First-principles data

When monoclinic ZrGeSiO6 [P2] is calculated with DFT (PBEsol), the energy of formation is -2.58 eV per atom.